Computed values

| Formula | System | Theory | Remark | Result |
|---|---|---|---|---|
| the reaction CH3C(CH2)CH2* → tmm* + H* on Ru(0001) | tmm: trimethylenemethane | r2SCAN+rVV10//rev-vdW-DF2 | not checked against measurements | surface reaction energy ΔE, each adsorbate in its own cell -0.50 eV |
| pristine (100) surface of TiN | reaction Mo(cht)(CO)3 → Mo(cht)(CO)2* + CO* (Mo(cht)(CO)3 = tricarbonyl(cycloheptatriene)molybdenum) at a full inhibitor layer of acetic acid (bound by AcOH → C2H3O2* + ½ H2; 5.6 per nm²), less one molecule per cell,, 1.78 nm² periodic slab model | rev-vdW-DF2//r2SCAN+rVV10 | not checked against measurements | reaction energy before product desorption, relative to the separated reactants 0.12 eV |
| elementary step *NH → *H + *N on the Si-terminated (110) surface of Mo3Si | - | rev-vdW-DF2 | not checked against measurements | surface reaction energy ΔE, each adsorbate in its own cell 0.76 eV |
| the reaction Mo(NH2)(CO)* → Mo(CO)* + NH2* on Mo/N-terminated β-Mo2N(001) | - | RPBE//rev-vdW-DF2 | this method puts whole depositions too far uphill | surface reaction energy ΔE, each adsorbate in its own cell 0.80 eV |
| CH2CHCHC* dissociation to CHCHCHC* + H* at the (111) surface of rhodium | - | optB88-vdW//rev-vdW-DF2 | not checked against measurements | surface reaction energy ΔE, each adsorbate in its own cell 0.13 eV |
| bare W(110) | reaction [S]* + HfI4 → I* + [S]HfI3* at a full inhibitor layer of butanethiol (bound by BuSH → C4H9* + S* + ½ H2; 2.7 per nm²), 1.48 nm² cell | rev-vdW-DF2//r2SCAN+rVV10 | not checked against measurements | reaction energy before product desorption, relative to the separated reactants -0.68 eV; ΔEr for non-interacting reactants going to non-interacting products 3.51 eV |
| hydrogen-covered GaN(0001) | reaction H* + H* → H2(g) (recombinative desorption) at two neighbouring top atoms (B-H and Ga-H), three out of four top-layer atoms carry H, 1.05 nm² simulation cell | r2SCAN+rVV10 | not checked against measurements | energy of reaction to the separated products 1.83 eV; reaction energy to the adsorbed products, before desorption 1.72 eV; desorption energy of the volatile product 0.11 eV |
| surface reaction OH_ad → H_ad + O_ad on the mixed Ru–Si termination of RuSi(110) (structure type CsCl) | - | RPBE//rev-vdW-DF2 | not checked against measurements | surface reaction energy ΔE, each adsorbate in its own cell 0.31 eV |
| amorphous Si3N4 with 4.3 NH2 and 4.3 NH per nm², carrying the product of RuO4 → RuO4* (with new covalent bonds) | reaction RuO2(μ-O)2* + H2 → (RuO2(μ-O)2·H2)* (with its H-H bond parted), 1.16 nm² periodic slab model | r2SCAN+rVV10 | not checked against measurements; its edge-sharing tetrahedra may be unusually reactive; one patch of a glass that a learned potential made; the precursor's own reaction is doubtful; the slab has a lower form | reaction energy before product desorption, relative to the separated reactants -2.18 eV |
| amorphous AlN | reaction Al-N + HBr → Al-Br + H-N of one molecule with one Al-N bond, at one 1.86 Å bond picked for a low transition state, with the attacked Al bonded to 4 N, and the leaving N to 4 Al at angles of 86°, 107° and 162° to the bond | r2SCAN+rVV10 | this method missed its lab check on reaction energies; a learned potential made the glass; other bonds change too; the search is unsure in glasses with a metal; the molecule falls apart with no barrier; the attacked bond doesn't fully break | E(product) − E(empty glass) − E(free molecule) 0.13 eV |
| amorphous HfO2 with 6.7 OH per nm² | reaction O-H* + HfCp2Cl2 → O-Hf(C5H5)Cl2* + CpH (HfCp2Cl2 = dichlorobis(cyclopentadienyl)hafnium) at a full inhibitor layer of bis(dimethylamino)dimethylsilane (bound by SiMe2(NMe2)2 + H* → SiC4H12N* + C2H7N; 1.7 per nm²), 1.19 nm² cell | HSE06-D3(BJ)//r2SCAN+rVV10 | not checked against measurements; includes a rearrangement of the surface; one patch of a glass that a learned potential made | reaction energy before product desorption, relative to the separated reactants -0.62 eV; ΔEr for non-interacting reactants going to non-interacting products -0.05 eV |
| Ta(NH3)Cl3(ads) → Ta(NH2)Cl3(ads) + H(ads) on ε-TaN(10-11) (N termination) | - | rev-vdW-DF2 | this method puts whole depositions too far uphill | surface reaction energy ΔE, each adsorbate in its own cell -1.26 eV |